First-principles data

* HfTiMo2N2 (space group Pm), neutral Mo vacancy (site 1 of 2), 24-atom cell: r2SCAN (remark: doubtful: the average over energy may be far from the value at the Fermi level itself, and can even change the other way) density of states within about 0.4 eV of the Fermi level 0.460 states/eV per atom
* Co₂Al₅ (space group P6₃/mmc, hexagonal), Au dopant on an Al site (next to 6 Al and 6 Co), sublattice concentration 1/20: LDA (remark: doubtful: the average over energy may be far from the value at the Fermi level itself, and can even change the other way) density of states within about 0.4 eV of the Fermi level 0.366 states/eV per atom
* TiMo₅IrAg (space group Pmm2, orthorhombic), neutral vacancy on the Mo sublattice (site 1 of 3), calculated in a cell of 32 atoms: HSE06 density of states within about 0.4 eV of the Fermi level 0.719 states/eV per atom
* TiPt₄S₃Se₇ (space group P3m1, trigonal): N12 (remark: doubtful: the average over energy may be far from the value at the Fermi level itself, and can even change the other way) density of states within about 0.4 eV of the Fermi level 0.255 states/eV per atom
* Cu₅Ge (space group R32, rhombohedral), Zn dopant on a Ge site, sublattice concentration 1/4: rev-vdW-DF2 density of states within about 0.4 eV of the Fermi level 0.282 states/eV per atom
* MoRuAl (space group I4mm, tetragonal), Hg dopant on an Al site, sublattice concentration 1/9: HSE06 (remark: doubtful: this method may have relaxed the cell to another structure than the given one) density of states within about 0.4 eV of the Fermi level 0.378 states/eV per atom
* Y₃Pd₁₂Bi (space group P4/mmm, tetragonal): r2SCAN density of states within about 0.4 eV of the Fermi level 0.368 states/eV per atom
* PdSn₂ (space group Fm-3m, cubic): r2SCAN (remark: doubtful) density of states within about 0.4 eV of the Fermi level 0.379 states/eV per atom